We ran DFT (PBEsol) on a single Si self-diffusion hop by the vacancy mechanism in TiSi₂ (Fddd) (2.52 Å hop along (0.25, 0.07, 0.25) in crystal coordinates, cell axes labeled in order of increasing length) (remark: not checked against measurements) and found that its activation barrier for the jump is 0.74 eV. We ran r2SCAN+rVV10 on Li and Zr co-doped wurtzite GaN (2.08% and 4.17% of cation sites, respectively) (zero pressure, one Ga₄₅Zr₂LiN₄₈ SQS) and found that its effective coordination number around N is 4.0 and its average first-shell bond length of N is 1.952 Å. When Hf₀.₅Zr₀.₅O₂, polar orthorhombic Pca21 structure, O sublattice 1.56% vacant with no charge compensation ((001) film with εxx = εyy = -2% in the film plane, one Hf₁₆Zr₁₆O₆₃ SQS supercell, homogeneous reversal via space group Pbcm, O atoms traversing the cation planes) is calculated with DFT-LDA (remark: not checked against measurements), the ΔEsw (switching barrier) is 120.9 meV per formula unit, the E_reversed − E_initial (dopants fixed in place) is 0.1 meV per formula unit and the Psp (half the switching charge along c) is 65.8 μC/cm2. We ran r2SCAN meta-GGA on a complex of the C self-interstitial and Mg at the Si position in 4H-SiC (4H polytype, charge 0, C1 symmetry, local vibrational mode: the 2nd highest of 2, an asymmetric Si-C-Si stretch, in a phonon gap) (remark: its lab check passed, but had no case like this; the structure may be metastable in r2SCAN) and found that its Δω_harm (¹²C→¹³C at defect C) is -13.6 cm-1. We ran r2SCAN meta-GGA on a complex of a Hf vacancy and W at the Hf position in ordered Hf₀.₅Zr₀.₅O₂ (Pc) (polar orthorhombic phase, alternating Hf/Zr (001) layers, charge state -2) (remark: such values missed their lab check, which had only other elements) and found that its Zr 3d XPS binding energy shift from the pristine host (initial-state approximation, one atom 4.7 Å away from the defect center) is -0.37 eV. When the reaction Si-N + H2O → Si-OH + H-N of one molecule with one Si-N bond in SiN:H (Si-rich, amorphous, H content 13 at.%, model Si₅₂N₅₆H₁₆) (attack at the Si of one SiN4 unit, 1.71 Å bond taken as typical, leaving N shared by 3 Si at 105° and 117° to this bond) is calculated with transition-state theory on r2SCAN+rVV10 (remark: not checked against measurements; the glass is a bond-switching model; may be several orders of magnitude too high; the attacked bond doesn't fully break; no tunnelling or back reaction), the intrinsic rate constant at 25 °C with the molecule in place at the bond (log10 of the value in s⁻¹) is -19.1 and the log10(r/s⁻¹) for the per-bond rate r at 25 °C and an equilibrium gas pressure of 1 bar is -19.2. When Zn/Nb co-doped zinc-blende GaN (33.3% Zn and 16.7% Nb, as fractions of cation sites) (zero pressure, one Ga₂₄Zn₁₆Nb₈N₄₈ SQS) is calculated with r2SCAN meta-GGA (remark: not checked against measurements), the a is 4.590 Å. We ran DFT (PBEsol) on layered hexagonal (held flat) GaN with Sc on 50% of the cation sites, with the dopants confined to every second basal plane (stress-free, Ga24Sc24N48 cell) and found that its a is 3.535 Å and its lattice parameter c is 4.472 Å. We ran HSE06 hybrid DFT on Al-V co-doped m-HfO₂ (P21/c), 6.25 cat% Al and 6.25 cat% V (zero pressure, one Hf₂₈Al₂V₂O₆₄ SQS) and found that its mean static dielectric constant at fixed strain is 19.5, its ε_min^S (static, smallest principal value) is 15.0, its second-largest principal static permittivity at constant strain is 21.1 and its largest principal static εr at constant strain is 22.4. When a C atom (bonded to 3 H and N; one of 4 alike) of intact adsorbed SiMe2(NMe2)2 on bare (110) face of RuAl (adsorbate coverage of 1.00 per nm²) is calculated with RPBE ΔSCF on r2SCAN+rVV10 geometries (remark: its lab check passed, but had no case like this; the hole is probably overscreened in this small cell), the C 1s core-level binding energy (CLBE, Fermi-level reference, aligned to one measured peak) is 285.87 eV. We ran optB88-vdW//rev-vdW-DF2 on the reaction SiH2F2* → SiHF2* + H* on Si-terminated tetragonal WSi2(112) (remark: not checked against measurements) and found that its ΔE of reaction with adsorbates at infinite separation is -1.09 eV. We ran ωB97M-V/SMD//B3LYP-D4 on the first intermediate in the aqueous cleavage of the Si-Si bond of SiH(SiH3)(OH)-SiH3 (a cluster model of silicon) by water (3 further explicit waters, in pure water, associative path; at this point: adduct) and found that its Wiberg bond order (WBO) of the silicon–silicon bond to the leaving group is 0.93, its net atomic charge of the silicon centre from intrinsic atomic orbitals is 0.79 e and its leaving-silicon IAO charge is 0.30 e. We ran HSE06 on r2SCAN geometries on an In atom (bonded to 5 O at 2.09 to 2.19 Å) in amorphous oxide with a metal composition of In:Ga:Zn = 1:3:2 (non-defective cell, melt-quench realization 3) (remark: such values missed their lab check, which had only other elements; a learned potential made the glass) and found that its ¹¹⁵In NMR quadrupolar coupling parameter C_Q is 142 MHz. We ran transition-state theory on HSE06-D3(BJ)//r2SCAN+rVV10 on the reaction MoO2Cl2 → MoO2Cl* + Cl* at a full inhibitor layer of aniline (bound by aniline + OH* → C6H6N* + H2O; 4.3 per nm²) on amorphous InGaZnO₄ with 6.9 OH per 100 Å² of surface (cell footprint 1.16 nm², gas pressure set to 10 Pa) (remark: not checked against measurements; an unconfirmed saddle; one patch of a glass that a learned potential made; the slab has a lower form; with estimated vibrations) and found that its log10 of the surface reaction rate constant relative to the adsorbed state, k in s⁻¹, T = 400 °C is 7.3. We ran HSE06 on r2SCAN geometries on an O atom (bonded to 1 In, 1 Ga and 1 Zn; 3.01 Å from the defect) at an O vacancy holding one H (charge -1; as H on metal; the missing O was bonded to 1 In, 2 Ga and 1 Zn; nearest metals Zn at 1.5 Å, Ga at 1.8 Å, Ga at 2.1 Å, Zn at 2.6 Å and In at 3.6 Å) in amorphous In-Ga-Zn oxide (In:Ga:Zn = 2:3:1) (remark: such values missed their lab check; a learned potential made the glass; metals trap two of the electrons, and in HSE06 such forms are almost never as stable as charge +1; the sign means little, as η is near 1) and found that its nuclear quadrupole coupling constant C_Q of ¹⁷O is 4.62 MHz. When a Cl atom (in ClHSi; bonded to Si) of the adsorbed product of the step O-H* + O-SiHCl2* → (O)2SiHCl* + HCl (earlier: SiHCl3 binds at O-H and loses Cl as HCl) on a-SiO₂ functionalized with OH at 4.1 groups/nm² (adsorbate coverage of 0.69 per nm²) is calculated with PBEsol ΔSCF on r2SCAN+rVV10 geometries (remark: its lab check passed, but had no case like this; one small patch, and a learned potential made the glass; the surface is metastable, as it has a lower form; the product may have lower forms), the Cl 2p3/2 XPS peak position on a binding-energy scale zeroed at the adsorbate-free surface's vacuum level and calibrated with one measured line is 205.92 eV.